Calculated properties

AuGaSe$_2$ (No. 166) by PBEsol -> formation enthalpy -0.23 eV per atom